formula	system	theory	remark	trap energy ET − EV for the -1/-2 transition, with respect to the a-ZrO2 valence band [eV]
O_i near the a-ZrO2/a-Al2O3 interface	on the amorphous ZrO2 side of interface 2 at 4.4 Å, 2 O + 1 Zr neighbours in the +2 state and 3 Zr in the -2 state	HISS	one site in one model; a metastable level in HSE06; includes a wider rearrangement of the stack; the defect moves or rebonds away from this site; its depth differs with its charge; the same calculation in HSE06 missed its lab check	2.09